Simulation summary

HSE06+D3(BJ) run on HfZr3S3Se5 [Cm] finished: calculated minimum vertical band gap = 1.225 eV
PBEsol run on CaF2-type NiSi2, ε_biax = +1.5% in the (001) plane, all other strains zero (remark: without LO-TO splitting) finished: highest phonon wavenumber at q = 0 (without LO–TO splitting) = 322 cm^-1
PBEsol run on Cu2AgIn4 [R-3m] finished: second-order elastic constant C33 = 128.8 GPa, second-order elastic constant C44 = 33.97 GPa, Poisson's ratio ν_H in the Hill approximation = 0.345, polycrystalline longitudinal sound velocity = 3.664 km s⁻¹, polycrystalline shear wave velocity = 1.784 km s⁻¹, elastic-constant Debye temperature T_D = 218.8 K
MS2 run on CrRh2S4 [Fd-3m] finished: D(E) averaged from about 0.4 eV below to about 0.4 eV above E_F = 0.596 states/eV per atom, largest local spin magnetic moment μ_spin = 3.106 μ_B